Calculations on Ba<sub>2</sub>HfS<sub>4</sub> (I4/mmm) with r²SCAN+rVV10 yield an energy to give off solid S of 2.31 eV per S atom and a mass that the first step gives off as S of 2.8 %.
With r²SCAN+rVV10, we obtain for lithium tellurate (Cmmm) a shear modulus of 36.2 GPa and a Young's modulus of 91.7 GPa.
With r2SCAN meta-GGA, we obtain for Na2Li2Sn3S8 (P-4) a net moment of 0.00 μB/atom.
With r2SCAN meta-GGA, we obtain for BiGd<sub>2</sub>Pd<sub>2</sub> (P4/mbm) a density of 10.57 g/cm³, an energy above competing phases of 66 meV/atom, a cohesive energy of 4.59 eV/atom and a states at Fermi level of 0.55 per eV per atom.
Calculations on CrLaTeO$_6$ (P312) with r²SCAN with spin-orbit coupling in second variation yield an orbital moment of the most magnetic atom in r2SCAN of -0.027 μB.
Calculations on thulium borate (Ama2) with HSE06 hybrid DFT (remark: 4f levels left out) yield a calculated band gap of 6.42 eV.
Calculations on CsCaZnCl5 (P-1) with HSE06 hybrid DFT yield a calculated least direct gap of 6.21 eV.
Calculations on B<sub>6</sub>MoTaTi (P-6m2) with r2SCAN meta-GGA yield a net moment of 0.00 μB/atom.
With r2SCAN meta-GGA, we obtain for Fe<sub>4</sub>RbS<sub>5</sub> (C2/m) a density of 3.06 g/cm³, an energy above competing phases of 7 meV/atom and a cohesive energy of 4.19 eV/atom.
With r2SCAN meta-GGA, we obtain for Mn5Ga3 (P4/mmm) a net moment of 0.00 μB/atom.
Calculations on Rh<sub>2</sub>SiV (I4/mmm) with GGA-PBE yield a volume of 13.4 Å³/atom.
With GGA-PBE, we obtain for Co<sub>3</sub>MnSc<sub>2</sub> (R-3m) a volume of 13.8 Å³/atom.